Simulation summary

formula, case, functional, remark, "core-level O 1s binding energy (from the vacuum level of the adsorbate-free surface, calibrated to one measured line) [eV]", core-level O 1s binding-energy shift (relative to the substrate's own line) [eV]
"surface of dried amorphous SiO₂, with exposed Si atoms under strain and 1.4 free OH per square nanometre", "surface O atom (bonded to Si, and to Zr of the adsorbate; 0.6 Å below the adsorbate-free surface's top heavy atom) beside reacted ZrCp(NMe2)3 (split into C9H17N2Zr (on O) and C2H6N (on Si)), θ = 0.69 nm⁻²", HSE06 ΔSCF on r2SCAN+rVV10 geometries, "its lab check passed, but had no case like this; one small patch, and a learned potential made the glass; the surface is metastable, as it has a lower form; other products may be lower", 536.09, -2.07